compound & space group & theory & result \\
\hline
Sc2NiGa & Fm-3m & r2SCAN & reflectance (λ = 450 nm) 49 %; reflectance (λ = 550 nm) 41 %; reflectance (λ = 633 nm) 37 %; reflectance (λ = 650 nm) 36 % \\
LiPaO₃ & Pnma & r2SCAN shifted to the HSE06 gap & index of refraction along a at a wavelength of 589 nm 2.37; index of refraction along b at a wavelength of 589 nm 2.26; index of refraction for c-polarized light (589 nm) 2.26 \\
Ba₄SiSb₄ & P4₂/nmc & r2SCAN+rVV10 & mean atomic volume 39 Å3/atom \\
Tl2MnIn2Cl6 & C2/m & r2SCAN+U+rVV10 & formation enthalpy -1.2 eV/atom \\
Ti6MnFe & I4/mmm & r2SCAN & first-neighbor distance r(Ti–Fe) 2.56 Å; first-neighbor distance r(Ti–Mn) 2.56 Å; distance between nearest titanium atoms 2.86 Å \\
YIr₂GaB & Cmcm & r2SCAN & Y 4d contribution to N(E_F) in states per eV per Y atom 0.47; Ir 5d contribution to N(E_F) in states per eV per Ir atom 0.39; Ga 4s contribution to N(E_F) in states per eV per Ga atom 0.038; Ga 4p contribution to N(E_F) in states per eV per Ga atom 0.27; B 2p contribution to N(E_F) in states per eV per B atom 0.20 \\
Rb₂KNiF₆ & I4/mmm & r2SCAN+U & V_zz(Rb) -0.89 ×10²¹ V/m²; η_Q(Rb) 0.00; absolute value of eQV_zz/h at the rubidium nucleus 2.86 MHz; highest zero-field quadrupole resonance frequency of the Rb nuclei 1.43 MHz; V_zz(K) 1.06 ×10²¹ V/m²; η_Q(K) 0.00 \\
NaLiBe2F6 & C2/c & r2SCAN & m_e* (⊥ ab) 0.66 m_0; b-axis electron effective mass 0.66 m_0; a-axis electron effective mass 0.70 m_0 \\